crystal  space group  case  theory  result
GaAl5As6  P3m1, No. 156  neutral hydrogen in an interstitial position, 36-atom supercell, elemental reference states  DFT (PBEsol)  defect formation energy 1.46 eV
Mg2Cd2CaZnO6  Cm, No. 8  -  DFT (PBEsol)  volume 14.0 Å³ per atom